DFT results

When TiO₂(110) [P4₂/mnm] covered by tetragonal ScPO₄(100) is calculated with r2SCAN+rVV10, the ideal work of separation (W_sep) is 0.441 J/m2, the minimum distance across the interface d_min is 2.10 angstrom and the interface dipole Δ is -0.429 eV.

When fcc Pd(111) covered by fcc Au(111) is calculated with r2SCAN+rVV10, the ideal work of separation (W_sep) is 2.95 J/m2, the minimum distance across the interface d_min is 2.63 angstrom and the Φ(film) − Φ(substrate) is -0.0481 eV.

We ran r2SCAN+rVV10 on trigonal HfSe₂(0001) covered by zircon-type NbBO₄(100) and found that its ideal work of separation (W_sep) is 0.316 J/m2, its minimum distance across the interface d_min is 3.10 angstrom and its interface dipole Δ is 0.0480 eV.

When tetragonal Rb₂HgO₂(001) covered by tetragonal AgAlS₂(101) is calculated with r2SCAN+rVV10, the ideal work of separation (W_sep) is 0.313 J/m2, the minimum distance across the interface d_min is 2.21 angstrom and the interface dipole Δ is 1.82 eV.

When P63/mmc Zr2N2S(0001) on P3121 Te(10-10) is calculated with r2SCAN+rVV10, the ideal work of separation (W_sep) is 0.362 J/m2, the minimum distance across the interface d_min is 3.00 angstrom and the interface dipole Δ is 0.327 eV.

When monoclinic BaBiO₃(111) covered by rhombohedral CsICl₂(10-11), fit 3 is calculated with r2SCAN+rVV10, the ideal work of separation (W_sep) is 0.647 J/m2, the minimum distance across the interface d_min is 1.99 angstrom and the interface dipole Δ is 1.32 eV.

When cubic CoSi₂(110) covered by fluorite-type NiSi₂(110), fit 3 is calculated with r2SCAN+rVV10, the ideal work of separation (W_sep) is 3.93 J/m2, the minimum distance across the interface d_min is 2.23 angstrom and the Φ(film) − Φ(substrate) is -0.363 eV.

We ran r2SCAN+rVV10 on fcc Ag(111) covered by tetragonal Hf₂Ge(112) and found that its ideal work of separation (W_sep) is 2.23 J/m2, its minimum distance across the interface d_min is 2.62 angstrom and its Φ(film) − Φ(substrate) is -0.813 eV.

When zircon-type ZrSiO₄(110) covered by rhombohedral ZnSnF₆(11-20) is calculated with r2SCAN+rVV10, the ideal work of separation (W_sep) is 1.24 J/m2, the minimum distance across the interface d_min is 1.99 angstrom and the interface dipole Δ is 0.971 eV.

We ran r2SCAN+rVV10 on tetragonal CuInS₂(110) covered by cubic AgBr(110) and found that its ideal work of separation (W_sep) is 0.808 J/m2, its minimum distance across the interface d_min is 2.43 angstrom and its interface dipole Δ is 0.0925 eV.

When Pnma GeSe(100) on F-43m BeTe(110) is calculated with r2SCAN+rVV10, the ideal work of separation (W_sep) is 0.260 J/m2, the minimum distance across the interface d_min is 3.46 angstrom and the interface dipole Δ is 0.151 eV.

We ran r2SCAN+rVV10 on cubic CuBr(110) covered by fcc Pb(110) (remark: this method failed a lab check: work of separation) and found that its ideal work of separation (W_sep) is 0.378 J/m2.